When orthorhombic GaAlNAs in #31 is calculated with hybrid DFT (HSE06) (remark: doubtful: it includes the strain energy of another functional's geometry), the formation enthalpy is -0.62 eV atom⁻¹. We ran MACE-MPA-0 (machine-learned potential) on a neutral vacancy on the selenium sublattice (V_Se) (site 3 of 3) in monoclinic ordered CdSe0.75Te0.25 in #6 (32-site supercell, all Δμ = 0 relative to the elemental phases) and found that its energy of formation is 2.67 eV. When a neutral Ir vacancy (5-fold site) in La2Ir3PtSn4 in P-4m2 (30-atom cell, from the pure elements) is calculated with hybrid DFT (HSE06) (remark: doubtful: it includes the strain energy of another functional's geometry), the energy of formation is 1.21 eV. When a neutral gold interstitial (Au_i) in tetragonal ordered AuIn0.5Al1.5 in #115 (24-site supercell, all Δμ = 0 relative to the elemental phases) is calculated with SCAN+rVV10 (remark: doubtful: it includes the strain energy of another functional's geometry), the energy of formation is 0.66 eV. We ran DFT (PBEsol) on arsenic on the silicon site (As_Si) in tetragonal zirconium silicon sulfide in #129 (site fraction 1/8) and found that its energy of substitution is 0.26 eV. We ran r2SCAN+SOC on neutral palladium on the platinum site (Pd_Pt) in orthorhombic PtPd4Cu3 in #51 (periodic cell with 32 atoms) and found that its density of states within about 0.4 eV of the Fermi energy is 0.848 states/eV per atom. We ran DFT (PBEsol) on the (11-20) face of trigonal InGaAlAs3 in #156 (t_film = 4.1 Å) and found that its calculated minimum direct band gap is 1.800 eV. We ran DFT (PBEsol) on a neutral vacancy on the gallium sublattice (V_Ga) in tetragonal NbRhCoGa in #119 (periodic cell with 32 atoms) and found that its density of states within about 0.4 eV of the Fermi energy is 0.521 states/eV per atom. We ran hybrid DFT (HSE06) on a neutral vacancy on the antimony sublattice (V_Sb) (site 3 of 5) in triclinic Ga4Al6P5Sb5 in #1 (periodic cell with 40 atoms) and found that its calculated energy gap between occupied and unoccupied states is 0.000 eV and its maximum local spin moment is 0.081 μB. We ran rVV10 on triclinic SbSe11Cl6 in #1 (two solute atoms near each other) (remark: doubtful: the reference from which the result counts may be unsound) and found that its defect–defect interaction energy (negative if attractive) is 0.174 eV. When tetragonal CrMnAl in #107 is calculated with MACE-MPA-0 (machine-learned potential), the Hill-averaged shear modulus GH is 98.90 GPa, the Hill-averaged Young's modulus is 243.3 GPa, the elastic modulus C11 is 267.7 GPa, the elastic modulus C12 is 91.42 GPa, the elastic modulus C13 is 95.84 GPa and the elastic modulus C33 is 251.3 GPa. We ran DFT (r2SCAN) on iridium on the cobalt site (Ir_Co) in tetragonal TiCoNi2 in #123 (site fraction 1/8) and found that its energy of substitution is -0.91 eV.